Formula; Symmetry; System; measured; Theory; Remark; Result
Se4SnZr; I-4; point defect Sb_Sn, 1/5 substitution; -; r2SCAN+D3(BJ)-ATM; -; substitutional energy 1.2 eV
HfTa3Si2; Fmm2; (110) surface, 4.4 Å film; -; r2SCAN meta-GGA; -; workfunction 4.0 eV
AlPtRh2; I-4m2; -; -; DFT (PBEsol); -; D(E) averaged from about 0.4 eV below to about 0.4 eV above E_F 0.991 states/eV per atom
Al3VZr2; R-3m; neutral point defect Va_Zr, vs. pure elements, 24 atoms/cell; -; HSE06 hybrid DFT; doubtful: it includes the strain energy of another functional's geometry; formation energy 2.0 eV
BPt2Y; P3_212; point defect Ir_Pt, 1/18 substitution; -; TM; doubtful: it includes the strain energy of another functional's geometry; substitutional energy 0.5 eV
Mo4NbTa2W2(100) surface; C2/m; 6.4 Å thick film; -; DFT (PBEsol); -; D(E) averaged from about 0.2 eV below to about 0.2 eV above E_F 0.978 states/eV per atom
NbS2; P-6m2; sheet, 2 layers; bulk NbS2 (2H, P63/mmc): band gap 0 eV (a metal, no gap); HSEsol; -; calculated energy band gap 0.0 eV
Au6Bi3In2Sb; Pm; -; -; GAM; doubtful: it includes the strain energy of another functional's geometry; mixing enthalpy with respect to Cmcm Au3InBi2 and Cmcm Au3InSb2 -1.711 meV per atom
Nb3Pt2Ta3; R32; -; -; r2SCAN meta-GGA; -; ΔH_f -0.5 eV atom⁻¹
X1-Lu2O5Si; -; point defect Mn_Si, 1/4 substitution; -; HSE06 hybrid DFT; -; "lattice parameter a 9.098 angstrom; b 6.688 angstrom; unit cell dimension c 6.669 angstrom; average distance from the dopant site to its 4 nearest neighbors 1.761 angstrom; atomic volume change ΔΩ/Ω_0 1.811 %"
Br6GeMn2; C2/m; free-standing 2D crystal, layer number N = 1; -; LDA+U; -; total magnetic moment per atom 1.1 μB per atom
Cu2O4Y; C2/c; point defect Cd_Cu, 1/8 substitution; -; r2SCAN+rVV10; -; "D(E) averaged from about 0.4 eV below to about 0.4 eV above E_F 0.125 states/eV per atom; spin polarization near the Fermi level 53.48 %; net μ_spin per cell 2.999 μ_B; largest local magnetic moment (spin contribution) 0.576 μ_B"
CaHf2N4Zn; Cmcm; point defect Lu_Ca, 1/4 substitution; -; DFT (PBEsol); -; substitutional energy -0.6 eV
NiO6SrTe; P312; -; -; SevenNet-0 (machine-learned potential); -; min. optical phonon freq. at Γ (imag. as negative) 99.58 cm^-1
Cr2Rh3Zn(110) surface; P4/mmm; 6.3 Å thick film; -; DFT (PBEsol); -; calculated energy band gap 0.0 eV
Pt9ScTi2; P4/mmm; neutral point defect H_i, 24 atoms/cell; -; BEEF-vdW; -; D(E) averaged from about 0.4 eV below to about 0.4 eV above E_F 0.385 states/eV per atom
Mg2PtSiSr; I4mm; -; -; DFT (PBEsol); -; ΔH_f -0.6 eV atom⁻¹
Ag2GeTe3(010) surface; Cmc2_1; 3.8 Å thick film; -; r2SCAN meta-GGA; -; ionization potential (IP) 5.2 eV
CuO3Ti; P-1; neutral point defect Ti_Cu, 30 atoms/cell; -; r2SCAN meta-GGA; doubtful: the moment doesn't fit the electron count, so bands are partly filled on this k-mesh; "calculated largest energy gap near the Fermi level 0.584 eV; calculated occupied-unoccupied gap 0.000 eV"
CoFe2Mn6; Immm; -; -; PET-OMat-S (machine-learned potential); -; Debye temperature from elastic constants 438.6 K
GeSeTe; C2; neutral point defect Va_Se, 36 atoms/cell; -; GW (G₀W₀@PBEsol); -; "calculated largest energy gap near the Fermi level 1.028 eV; calculated occupied-unoccupied gap 1.028 eV"
YScAlN3; P3m1; Zn substituting for Al (site 1 of 2), 1 in 8; -; DFT (PBEsol); doubtful: the moment doesn't fit the electron count, so bands are partly filled on this k-mesh; "net μ_spin per cell 0.566 μ_B; largest local magnetic moment (spin contribution) 0.057 μ_B"
AlFe2Ge; Fm-3m; point defect Si_Ge, 1/8 substitution; -; DFT (PBEsol); doubtful; net μ_spin per cell 0.003 μ_B
O3Rh2(100) surface; Pbcn; 3.6 Å thick film; -; HSE06 hybrid DFT; -; electron affinity χ 3.6 eV
Cs2I6Po(111) surface; Fm-3m; 20.3 Å thick film; -; r2SCAN meta-GGA; -; surface formation energy 0.1 J m⁻²
Ag2Cl6NaSc; R3; point defect Au_Ag (site 2 of 2), 1/8 substitution; -; r2SCAN meta-GGA; -; substitutional energy 1.3 eV
Cs2FeH6Na; P-3m1; -; -; DFT (PBEsol); without LO-TO splitting; highest-frequency Γ mode without LO–TO splitting 1653 cm^-1
BaLa2O6Sn(001) surface; P2_1/c; 17.4 Å thick film; -; DFT (PBEsol); -; ionization potential (IP) 3.9 eV
La2PtSe; R-3m; point defect S_Se, 1/7 substitution; -; r2SCAN+SOC; doubtful: it includes the strain energy of another functional's geometry; substitutional energy -0.2 eV
NiNbGe2; P4/nmm; neutral Ni interstitial, 32-atom cell, from the pure elements; -; DFT (PBEsol); -; formation energy 0.8 eV
Co4NbTa; P-6m2; -; -; r2SCAN meta-GGA; -; "D(E) averaged from about 0.4 eV below to about 0.4 eV above E_F 1.178 states/eV per atom; spin polarization near the Fermi level -17.29 %; largest local magnetic moment (spin contribution) 1.773 μ_B"
CuLaMg(10-10) surface; P-62m; 19.8 Å thick film; -; DFT-LDA; doubtful: it includes the strain energy of another functional's geometry; surface formation energy 1.2 J m⁻²